We ran transition-state theory on optB88-vdW//r²SCAN+rVV10 on RuO4 adsorbed on a full inhibitor layer of 1,2,4-triazole (bound by triazole + OH* → C2H2N3* + H2O; 3.4 per nm²), less one molecule per cell, on amorphous SiO2 with 4.1 OH per nm² (1.45 nm² cell) (remark: not checked against measurements; one patch of a glass that a learned potential made; the slab has a lower form; with estimated vibrations) and found that its Arrhenius activation energy of molecular desorption (250 °C) is 0.46 eV, its log10 of the rate constant of molecular desorption in s⁻¹ (150 °C) is 9.9, its log10 of the rate constant of molecular desorption in s⁻¹ (250 °C) is 11.0 and its log10 of the rate constant of molecular desorption in s⁻¹ (350 °C) is 11.7.
We ran LAK on r²SCAN geometries on a Zn atom (bonded to 4 O; 2.95 Å from the defect) at interstitial H (charge +1; as a hydroxyl; nearest metals Ga at 2.4 Å, Zn at 2.5 Å, Zn at 2.7 Å, Zn at 2.8 Å and Ga at 2.9 Å) in InGaZnO₄ in the amorphous phase (remark: such values missed their lab check; a learned potential made the glass; includes a lasting rearrangement of the glass) and found that its quadrupole coupling C_Q of ⁶⁷Zn is -14.8 MHz.